DFT results

Compound; Functional; Remark; Em of the substitutional Cr–Ru vacancy pair [eV]
Cr diffusion in bulk hcp Ru; DFT (r2SCAN); this method missed its lab check; 2.14